r2SCAN run on AgLa3Pt (C2/m) finished: volume = 29.8 Å³/atom